Simulation summary

| Formula | Case | Method | Remark | Result |
|---|---|---|---|---|
| two-layer GaSe in parallel orientation (lower layer AbbA, upper layer BccB) | stacking read from the bottom up, capitals denote anions, electrostatically doped in a symmetric double-gate geometry, carrier temperature 300 K, ions clamped | r²SCAN+rVV10 | not checked against measurements; rough if the carriers fill a light pocket | μ − E_VBM at an areal hole density of 3×10¹³ cm⁻² 19 meV; μ − E_VBM at an areal hole density of 1×10¹³ cm⁻² 53 meV; μ − E_VBM at an areal hole density of 0.3×10¹³ cm⁻² 86 meV; EF relative to the CBM (ns = 0.3×10¹³ cm⁻²) -13 meV; EF relative to the CBM (ns = 1×10¹³ cm⁻²) 32 meV; EF relative to the CBM (ns = 3×10¹³ cm⁻²) 86 meV |
| gas-phase protolysis Ir(MeCp)(chd) + HCOOH → Ir(HCOO)(chd) + MeCpH | MeCpH: 1-methylcyclopentadiene, chd: 1,3-cyclohexadiene | ωB97X-D3(BJ) | - | singlet TS entropy relative to isolated reactants (T = 298 K, p = 1 bar) -170.6 J/(mol K); ZPE correction to the singlet barrier height measured from the isolated reactants -12.4 kJ/mol |